DFT results

- monoclinic InBiV₂O₈ in P2/c, 2 + 2 superlattice: MS0 onset of the high-absorption region (α ≥ 10/μm) 2.761 eV, reflectivity R(λ = 589 nm) 22.66 %, refractive index at a wavelength of 589 nm 2.817, Im(ñ) at 589 nm 0.000, refractive index at a wavelength of 193 nm 2.523, Im(ñ) at 193 nm 1.735
- AlGaTe3 in Imm2, 1 + 1 superlattice: TPSS onset of the high-absorption region (α ≥ 10/μm) 2.503 eV, reflectivity R(λ = 589 nm) 27.72 %, refractive index at a wavelength of 589 nm 3.212, Im(ñ) at 589 nm 0.188, refractive index at a wavelength of 193 nm 1.405, Im(ñ) at 193 nm 2.166
- tetragonal KCuC₂ in P4₂/mmc: MS-PBEl onset of the high-absorption region (α ≥ 10/μm) 2.471 eV, reflectivity R(λ = 589 nm) 16.16 %, refractive index at a wavelength of 589 nm 2.345, Im(ñ) at 589 nm 0.004, refractive index at a wavelength of 193 nm 1.447, Im(ñ) at 193 nm 0.445
- Mg2SnGeO6 in C2/m, 1 + 1 superlattice: revM11 onset of the high-absorption region (α ≥ 10/μm) 10.64 eV, reflectivity R(λ = 589 nm) 5.534 %, refractive index at a wavelength of 589 nm 1.615, Im(ñ) at 589 nm 0.000, refractive index at a wavelength of 193 nm 1.685, Im(ñ) at 193 nm 0.000
- MgCdC3 in P2/c, 2 + 2 superlattice: PBEsol onset of the high-absorption region (α ≥ 10/μm) 1.522 eV, reflectivity R(λ = 589 nm) 36.95 %, refractive index at a wavelength of 589 nm 3.709, Im(ñ) at 589 nm 1.165, refractive index at a wavelength of 193 nm 1.847, Im(ñ) at 193 nm 1.514
- tetragonal Ga₂S₂Te in I4₁md: r2SCAN onset of the high-absorption region (α ≥ 10/μm) 2.902 eV, reflectivity R(λ = 589 nm) 22.39 %, refractive index at a wavelength of 589 nm 2.796, Im(ñ) at 589 nm 0.000, refractive index at a wavelength of 193 nm 2.030, Im(ñ) at 193 nm 1.889
- monoclinic LaGaTeSe in Pm, 2 + 2 superlattice: HSE06 onset of the high-absorption region (α ≥ 10/μm) 2.229 eV, reflectivity R(λ = 589 nm) 39.81 %, refractive index at a wavelength of 589 nm 4.412, Im(ñ) at 589 nm 0.179, refractive index at a wavelength of 193 nm 1.385, Im(ñ) at 193 nm 2.421
- trigonal Sr₂MnZnO₂SeS in P3m1, 2 + 2 superlattice: HSE06 (remark: doubtful: the result may have an error that comes from the set-up or the analysis) onset of the high-absorption region (α ≥ 10/μm) 4.470 eV
- monoclinic Ba₂CPNI₂ in Cm: DD-RSH-CAM onset of the high-absorption region (α ≥ 10/μm) 4.488 eV, reflectivity R(λ = 589 nm) 10.97 %, refractive index at a wavelength of 589 nm 1.990, Im(ñ) at 589 nm 0.000, refractive index at a wavelength of 193 nm 2.180, Im(ñ) at 193 nm 0.881
- chalcopyrite CuAlS2 in I-42d: BEEF-vdW onset of the high-absorption region (α ≥ 10/μm) 3.111 eV, reflectivity R(λ = 589 nm) 22.39 %, refractive index at a wavelength of 589 nm 2.794, Im(ñ) at 589 nm 0.074, refractive index at a wavelength of 193 nm 2.957, Im(ñ) at 193 nm 1.746 [measured: refractive index 2.4 (chalcopyrite)]
- rhombohedral ZnCdC₂N₄ in R3̄m, 1 + 1 superlattice: r2SCAN onset of the high-absorption region (α ≥ 10/μm) 4.415 eV, reflectivity R(λ = 589 nm) 14.15 %, refractive index at a wavelength of 589 nm 2.206, Im(ñ) at 589 nm 0.000, refractive index at a wavelength of 193 nm 2.036, Im(ñ) at 193 nm 1.152
- tetragonal CuAgSc₂S₄ in I4̄, 1 + 1 superlattice: HSE12s onset of the high-absorption region (α ≥ 10/μm) 3.355 eV, reflectivity R(λ = 589 nm) 19.93 %, refractive index at a wavelength of 589 nm 2.613, Im(ñ) at 589 nm 0.000, refractive index at a wavelength of 193 nm 2.096, Im(ñ) at 193 nm 1.202
- Al2SbAs in P-421m, 2 + 2 superlattice: PBEsol+D3(BJ) onset of the high-absorption region (α ≥ 10/μm) 2.282 eV, reflectivity R(λ = 589 nm) 37.56 %, refractive index at a wavelength of 589 nm 4.158, Im(ñ) at 589 nm 0.178, refractive index at a wavelength of 193 nm 1.007, Im(ñ) at 193 nm 2.442
- tetragonal potassium sodium niobate (KNaNb₂O₆) in P4mm, 2 + 2 superlattice: DD-RSH-CAM onset of the high-absorption region (α ≥ 10/μm) 5.064 eV, reflectivity R(λ = 589 nm) 12.22 %, refractive index at a wavelength of 589 nm 2.075, Im(ñ) at 589 nm 0.000, refractive index at a wavelength of 193 nm 2.815, Im(ñ) at 193 nm 1.083 [measured: Na0.5K0.5NbO3 (alloy, Amm2): refractive index 2.23 (film, at 670 nm, along c, 298 K, approximate value, waveguide refractometry)]
- ZrCuSiAs-type LaZnAsO: PBEsol onset of the high-absorption region (α ≥ 10/μm) 2.256 eV, reflectivity R(λ = 589 nm) 38.14 %, refractive index at a wavelength of 589 nm 4.211, Im(ñ) at 589 nm 0.271, refractive index at a wavelength of 193 nm 1.365, Im(ñ) at 193 nm 1.991
- tetragonal LaYAl₂O₆ in P4/mmm, 1 + 1 superlattice: r2SCAN onset of the high-absorption region (α ≥ 10/μm) 5.187 eV, reflectivity R(λ = 589 nm) 12.74 %, refractive index at a wavelength of 589 nm 2.110, Im(ñ) at 589 nm 0.000, refractive index at a wavelength of 193 nm 2.476, Im(ñ) at 193 nm 0.802